Simulation summary

With PBE0-D3(BJ) on r2SCAN+rVV10 geometries, we obtain for the reaction Si-O + NH3 → Si-NH2 + H-O of one molecule with one Si-O bond in compacted SiO2 glass (for cleavage of one 1.64 Å bond selected for a low transition-state energy, where the attacked Si has 4 O neighbors and the departing O has 2 Si neighbors, with an Si–O–Si angle of 122°) (remark: not checked against measurements; the glass is a bond-switching model) an E(pre-reaction complex) − E(empty glass) − E(free molecule) of -0.36 eV. Calculations on the reaction Si-CH3 + H2S → Si-SH + CH4 of one molecule with one Si-CH3 bond in porous organosilica glass (SiCOH) with Me/Si = 2/3 (simulation cell: Si27C18O45H54) (one bond chosen for a low TS, 1.84 Å long, coordination 3 O + 1 C at the attacked Si and 3 H + 1 Si at the leaving C, angles to the bond at that C 111°, 111°, 112°) with PBE0-D3(BJ) on r2SCAN+rVV10 geometries (remark: not checked against measurements; the glass is a bond-switching model) yield an E(pre-reaction complex) − E(empty glass) − E(free molecule) of -0.36 eV. Calculations on the reaction Si-O + HBr → Si-Br + H-O of one molecule with one Si-O bond in amorphous Si4O5N2 (at one 1.64 Å bond picked for a low transition state and for a low product, with the attacked Si bonded to 3 O and 1 N, and the leaving O to 2 Si at an angle of 94° to the bond) with r2SCAN+rVV10 (remark: not checked against measurements; a learned potential made the glass) yield an E(pre-reaction complex) − E(empty glass) − E(free molecule) of -0.43 eV. With rev-vdW-DF2 on r2SCAN+rVV10 geometries, we obtain for the reaction Si-O + HBr → Si-Br + H-O of one molecule with one Si-O bond in OSG network (SiCOH) of composition Si30C10O55H30 with a third as many CH3 groups as silicon atoms (at a typical Si–O–Si linkage of 144°, breaking bond 1.63 Å, target Si bonded to 3 O and 1 C, leaving O to 2 Si) (remark: not checked against measurements; the glass is a bond-switching model) an E(pre-reaction complex) − E(empty glass) − E(free molecule) of 0.06 eV. With rev-vdW-DF2 on r2SCAN+rVV10 geometries, we obtain for the reaction Zn-O + H2 → Zn-H + H-O of one molecule with one Zn-O bond in a-ZnSnO3 (one site chosen for a low-lying TS, bond length 2 Å, attacked Zn neighbors: 4 O, leaving O neighbors: 1 Zn + 2 Sn, angles to the bond: 102°, 117°) (remark: not checked against measurements; a learned potential made the glass; other bonds change too; the search is unsure in glasses with a metal) an E(pre-reaction complex) − E(empty glass) − E(free molecule) of 0.74 eV. Calculations on the reaction Nb-O + H2S → Nb-SH + H-O of one molecule with one Nb-O bond in a-Nb2O5 (one bond selected for low E_product, r = 1.83 Å, θ(Nb–O–Nb) = 109°, nearest neighbors of attacked Nb: 5 O, of leaving O: 2 Nb) with rev-vdW-DF2 on r2SCAN+rVV10 geometries (remark: not checked against measurements; a learned potential made the glass; the search is unsure in glasses with a metal) yield an E(pre-reaction complex) − E(empty glass) − E(free molecule) of -0.13 eV. With PBE0-D3(BJ) on r2SCAN+rVV10 geometries, we obtain for the reaction Ge-Ge + H2 → Ge-H + H-Ge of one molecule with one Ge-Ge bond in amorphous GeSe (at one 2.65 Å bond picked for a low transition state, with the attacked Ge bonded to 2 Se and 2 Ge, and the leaving Ge to 2 Se and 2 Ge at angles of 92°, 114° and 116° to the bond) (remark: not checked against measurements; a learned potential made the glass) an E(pre-reaction complex) − E(empty glass) − E(free molecule) of 0.13 eV. With rev-vdW-DF2 on r2SCAN+rVV10 geometries, we obtain for the reaction Hf-O + H2 → Hf-H + H-O of one molecule with one Hf-O bond in a-Hf2Si2O5N2 (at one 1.96 Å bond picked for a low transition state, with the attacked Hf bonded to 4 O and 2 N, and the leaving O to 1 Si and 1 Hf at an angle of 131° to the bond) (remark: not checked against measurements; a learned potential made the glass; the search is unsure in glasses with a metal) an E(pre-reaction complex) − E(empty glass) − E(free molecule) of 0.36 eV. Calculations on the reaction Si-O + H2 → Si-H + H-O of one molecule with one Si-O bond in a-Zn2SiO4 (one site chosen for a low-lying TS, bond length 1.62 Å, attacked Si neighbors: 4 O, leaving O neighbors: 1 Si + 2 Zn, angles to the bond: 120°, 141°) with r2SCAN+rVV10 (remark: not checked against measurements; a learned potential made the glass; the search is unsure in glasses with a metal) yield an E(pre-reaction complex) − E(empty glass) − E(free molecule) of 0.42 eV. With PBE0-D3(BJ) on r2SCAN+rVV10 geometries, we obtain for the reaction Si-O + HBr → Si-Br + H-O of one molecule with one Si-O bond in fluorosilicate glass (SiOF) with 7% F (modelled as Si36F8O68) (at one 1.62 Å bond picked as typical, with the attacked Si bonded to 4 O, and the leaving O to 2 Si at an angle of 142° to the bond) (remark: not checked against measurements; the glass is a bond-switching model) an E(pre-reaction complex) − E(empty glass) − E(free molecule) of -0.44 eV. With PBE0-D3(BJ) on r2SCAN+rVV10 geometries, we obtain for the reaction Si-C + HBr → Si-Br + H-C of one molecule with one Si-C bond in hybrid organosilica glass (SiCOH) with CH2 substituted for one in four bridging oxygens (simulation cell Si32C16O48H32) (one site picked for a low-lying product, d(Si–C) = 1.87 Å, attacked Si bound to 2 O + 2 C, leaving C to 2 H + 2 Si, ∠Si–C–X = 103°, 114°, 116°) (remark: not checked against measurements; the glass is a bond-switching model) an E(pre-reaction complex) − E(empty glass) − E(free molecule) of -0.46 eV. With PBE0-D3(BJ) on r2SCAN+rVV10 geometries, we obtain for the reaction Al-O + NH3 → Al-NH2 + H-O of one molecule with one Al-O bond in a-LaAlO3 (at one 1.78 Å bond picked for a low transition state and for a low product, with the attacked Al bonded to 4 O, and the leaving O to 3 Al and 1 La at angles of 91°, 92° and 175° to the bond) (remark: not checked against measurements; a learned potential made the glass; the search is unsure in glasses with a metal) an E(pre-reaction complex) − E(empty glass) − E(free molecule) of -1.00 eV. With PBE0-D3(BJ) on r2SCAN+rVV10 geometries, we obtain for the reaction P-O + H2S → P-SH + H-O of one molecule with one P-O bond in borophosphosilicate glass (Si28B6P4O75, B:P:Si = 3:2:14) (one site chosen for a low-lying TS, bond length 1.58 Å, attacked P neighbors: 4 O, leaving O neighbors: 1 P + 1 Si, P–O–Si angle: 131°) (remark: not checked against measurements; the glass is a bond-switching model) an E(pre-reaction complex) − E(empty glass) − E(free molecule) of -0.51 eV. With PBE0-D3(BJ) on r2SCAN+rVV10 geometries, we obtain for the reaction Ge-Se + HBr → Ge-Br + H-Se of one molecule with one Ge-Se bond in a-GeSe2 (for cleavage of one 2.5 Å bond selected for a low transition-state energy, where the attacked Ge has 3 Se neighbors and the departing Se has 2 Ge neighbors, with an Ge–Se–Ge angle of 93°) (remark: not checked against measurements; a learned potential made the glass) an E(pre-reaction complex) − E(empty glass) − E(free molecule) of -0.50 eV. Calculations on the reaction C=C + HCl → C(Cl)-CH of one molecule with one C=C bond in hydrogenated amorphous carbon (a-C:H, 36 at.% H, C96H54 cell) (at one 1.37 Å bond picked for a low product, with the attacked C bonded to 1 H and 2 C, and the double bond's other C to 3 C at angles of 108° and 127° to the bond) with r2SCAN on r2SCAN+rVV10 geometries (remark: not checked against measurements; the glass is a bond-switching model; other bonds change too; the molecule is no longer intact at the start) yield an E(pre-reaction complex) − E(empty glass) − E(free molecule) of -0.88 eV. With rev-vdW-DF2 on r2SCAN+rVV10 geometries, we obtain for the reaction Si-H + CH3OH → Si-OCH3 + H2 of one molecule with one Si-H bond in hydrogenated amorphous silicon, with 10% H (modelled as H12Si108) (at one 1.5 Å bond picked for a low transition state, with the attacked Si bonded to H at 1.50, Si at 2.32, Si at 2.36 and Si at 2.37 Å, and the leaving H to 1 Si) (remark: not checked against measurements; a learned potential made the glass; other bonds change too; some cells of the glass have a lower form) an E(pre-reaction complex) − E(empty glass) − E(free molecule) of -0.27 eV.